Calculated properties

rev-vdW-DF2 run on the reaction Co(CH3)Cl* + H* → CoCl* + CH4* on Co(0001) (remark: the saddle is only one stage's, and another may be higher; DFT didn't follow the whole path) finished: r(Co···C) of the scissile bond in the transition structure = 2.00 Å, C-H separation at the saddle point for the nascent bond = 1.61 Å, rigid-slab imaginary frequency at the first-order saddle point, given as a positive number = 775 1/cm, total net Bader charge of the adsorbed species in the TS geometry = -0.35 e, ZPE difference between transition state and initial state = -0.01 eV
rev-vdW-DF2 run on the reaction Co(cyclo[CCHCHCHCH])(Cp)* → Co(Cp)* + cyclo[CCHCHCHCH]* on Al/Co-terminated CoAl(110) (remark: the program warned about an electronic state) finished: r(Co···C) of the scissile bond in the transition structure = 2.82 Å, rigid-slab imaginary frequency at the first-order saddle point, given as a positive number = 128 1/cm, total net Bader charge of the adsorbed species in the TS geometry = -1.03 e, ZPE difference between transition state and initial state = -0.04 eV
rev-vdW-DF2 run on decomposition of Co(CO)₃(NO)* to Co(CO)₂(NO)* + CO* on Si-terminated CoSi₂(111) with an overlayer of 16.1 Si atoms nm⁻², surface cell area 1.12 nm² finished: r(Co···C) of the scissile bond in the transition structure = 3.13 Å, rigid-slab imaginary frequency at the first-order saddle point, given as a positive number = 40 1/cm, total net Bader charge of the adsorbed species in the TS geometry = -2.06 e, ZPE difference between transition state and initial state = -0.05 eV
rev-vdW-DF2 run on reaction Co(cyclo[CCHCHCHCH])(Cp)* → Co(Cp)* + cyclo[CCHCHCHCH]* on Co/Si-terminated CoSi(100) finished: r(Co···C) of the scissile bond in the transition structure = 2.55 Å, rigid-slab imaginary frequency at the first-order saddle point, given as a positive number = 48 1/cm, total net Bader charge of the adsorbed species in the TS geometry = -0.83 e, ZPE difference between transition state and initial state = -0.01 eV